Calculated properties

Task: estimate the LAK + Landauer transport result for the asymmetric 52.2° grain boundary (3 -4 0)/(2 -11 10) (Σ75) in fcc Al (remark: the same calculation in r2SCAN missed its lab check).
Answer: specific resistance 0.438 fΩ m², mean electron reflection probability (incident from the (3 -4 0) grain) 36.6 %, mean electron reflection probability (incident from the (2 -11 10) grain) 37.4 % and Landauer conductance per area 0.8456 ×10¹⁵ S/m²

Task: estimate the HSE06 hybrid DFT result for Ta on Mo's site beside O on S's site in free-standing monolayer 2H-MoS2 (remark: such values missed their lab check).
Answer: transition level above valence band (+1/0) -0.20 eV, transition level below conduction band (+1/0) 2.42 eV, transition level relative to the vacuum level (+1/0) -6.57 eV, transition level above valence band (0/-1) 0.79 eV, transition level below conduction band (0/-1) 1.44 eV and transition level relative to the vacuum level (0/-1) -5.59 eV

Task: estimate the TASK on r2SCAN+rVV10 geometries result for a tetragonal BaTiO₃(001) thin film (space group P4mm) with platinum (001) top and bottom electrodes shorted together (17 cation planes thick, ending in TiO2, fcc Pt strained to fit the film, abrupt single-domain model) (remark: the same calculation in r2SCAN+rVV10 missed its lab check; carriers spilled into the film in r2SCAN+rVV10, so barriers and fields reflect a pinned band edge, not the interface; includes any change in the interface's bonding).
Answer: change in the electron barrier on polarization switching (pointing away from the electrode minus toward it) 0.74 eV

Q: What does DFT (PBEsol) give for ZrO₂, tetragonal, S.G. P42/nmc, 6.25% of cation sites occupied by Ti (film constrained in plane to the (111) net of the polar phase, biaxially strained by -3%, own lowest-energy orientation, alloy modeled by one Zr₃₀Ti₂O₆₄ SQS) (remark: not checked against measurements; the tetragonal cell is distorted, and is tetragonal only on average)?
A: The shortest edge of the pseudocubic cell is 5.083 Å, the middle edge of the pseudocubic cell is 5.093 Å and the longest edge of the pseudocubic cell is 5.294 Å.

Task: estimate the RPBE//rev-vdW-DF2 result for Ti(cyclo[CCHCHCHCHCH]) adsorbed on Al-terminated γ-TiAl(110) (remark: the same calculation in rev-vdW-DF2 missed its lab check).
Answer: formation energy (against Ti(s), CH4(g) and H2(g)) 6.95 eV

Q: What does r2SCAN meta-GGA give for a vacancy of O next to a vacancy of O in InGaZnO4 (space group P2/m) (Ga and Zn ordered in rows, charge 0, on the O site with 2 Ga at 1.88 to 2.15 Å and 2 Zn at 1.97 Å, atom: O with 2 Ga at 1.92 to 1.95 Å and 2 Zn at 2.03 to 2.25 Å, 2.6 Å from the defect) (remark: the vacancy's electrons may be shared out unevenly)?
A: The Bader charge of O (ground state) is -1.29 e and the change in the Bader charge of O (from the perfect crystal) is 0.01 e.

Task: estimate the optB88-vdW//rev-vdW-DF2 result for the reaction Ni(CH3CH(CH3)NC(CH3)NC(CH3)CH3)(iPr-amd)* → Ni(iPr-amd)* + CH3CH(CH3)NC(CH3)NC(CH3)CH3* on Al/Ni-terminated NiAl(110) (iPr-amd: N,N'-diisopropylacetamidinate) (remark: this method puts whole depositions too far uphill).
Answer: reaction energy (each species adsorbed separately) -0.24 eV

Task: estimate the r2SCAN meta-GGA result for AlN (wurtzite), Ca content 8.33% and Ta content 4.17% of cation sites (zero pressure, single Al₄₂Ca₄Ta₂N₄₈ SQS realization, lowest switching path found with all atoms free to move independently, 48 f.u.) (remark: not checked against measurements).
Answer: switching barrier 67.4 meV per formula unit

Q: What does rev-vdW-DF2 give for GaEt3 adsorbed on bare Ti(0001) (associative (non-dissociative) adsorption at 0.84 nm⁻²) (remark: the program warned about an electronic state; at best metastable, as a reacted form is lower in r2SCAN+rVV10)?
A: The shortest bond from adsorbate C to surface Ti is 2.08 Å.

Q: What does LAK on r2SCAN geometries give for a Ga atom (bonded to 4 O; 2.30 Å from the defect) at interstitial H (charge +1; as a hydroxyl; nearest metals Ga at 2.3 Å, In at 2.6 Å, In at 2.8 Å, In at 3.0 Å and In at 3.0 Å) in amorphous ternary oxide containing indium and gallium in a mole ratio of 3 to 1 (remark: such values missed their lab check; a learned potential made the glass)?
A: The quadrupole coupling C_Q of ⁷¹Ga is 26.4 MHz.

Q: What does r2SCAN meta-GGA give for an extra Al atom in amorphous SiOₓ with x = 1.75 (charge 0, mean over cells) (remark: the glass is a bond-switching model)?
A: The net spin moment (at the start of migration) is 1 μB, the distance from Al to its nearest atom (at the start of migration) is 1.69 Å and the strain energy of the glass (at the start of migration) is 11.52 eV.

Task: estimate the RPBE//rev-vdW-DF2 result for surface-bound Hf(N(CH₃)₂)3 on HfN (100), Hf/N-terminated (remark: the same calculation in rev-vdW-DF2 missed its lab check; the program warned about an electronic state).
Answer: formation energy (against Hf(s), CH4(g), NH3(g) and H2(g)) 5.21 eV

Q: What does transition-state theory on r2SCAN+rVV10 give for the reaction O-H* + Hf(MeCp)2Me2 → O-Hf(MeCp)2Me* + CH4 (Hf(MeCp)2Me2 = dimethylbis(methylcyclopentadienyl)hafnium) at a full inhibitor layer of aniline (bound by aniline + OH* → C6H6N* + H2O; 4.2 per nm²), less one molecule per cell, on amorphous HfO₂ with 6.7×10¹⁴ OH/cm² (1.19 nm² supercell, gas pressure 10 Pa) (remark: not checked against measurements; a surface atom is drawn up, over an unknown barrier; an unconfirmed saddle; one patch of a glass that a learned potential made; with estimated vibrations)?
A: The log10 of the prefactor of the reaction from the adsorbed state in s⁻¹ (250 °C) is 11.3 and the log10 of the rate constant of the reaction from the adsorbed state in s⁻¹ (250 °C) is -9.2.

Task: estimate the TASK on r2SCAN+rVV10 geometries result for 2H-MoSe2 (P63/mmc) with Nb on 12.5% of the Mo sites (2.0×10²¹ cm⁻³) (bulk layered crystal, periodic array of neutral dopants, at the undoped r2SCAN+rVV10 lattice, no spin-orbit coupling) (remark: not checked against measurements).
Answer: share of the conduction band edge on Nb 1.6 % and spin splitting of the conduction band edge (minority minus majority) 0.019 eV

Task: estimate the transition-state theory on r2SCAN+rVV10 result for the reaction SiH2Cl2(g) → SiHCl2* + H* (dissociative adsorption) at the two atoms of one dimer (bare Ge and bare Ge) on clean Ge(001)-2x1 (periodic surface cell, 2.56 nm²) (remark: this method missed its lab check on barriers).
Answer: log10 of the rate of crossing the barrier in s⁻¹ (from the gas at 1 Torr, per free site, 300 °C) 0.3, log10 of the rate of crossing the barrier in s⁻¹ (from the gas at 1 Torr, per free site, 400 °C) 0.5, log10 of the rate of crossing the barrier in s⁻¹ (from the gas at 1 Torr, per free site, 500 °C) 0.6, log10 of the rate constant of crossing the barrier in s⁻¹ (from the adsorbed state, 300 °C) 7.7, log10 of the rate constant of crossing the barrier in s⁻¹ (from the adsorbed state, 400 °C) 8.2 and log10 of the rate constant of crossing the barrier in s⁻¹ (from the adsorbed state, 500 °C) 8.7

Q: What does ωB97M(2)//PBE0-D3(BJ) give for the gas-phase reaction MoCl4(NH2) → MoCl4 + NH2 (remark: not checked against measurements)?
A: The bond dissociation enthalpy at 298 K is 226.0 kJ/mol.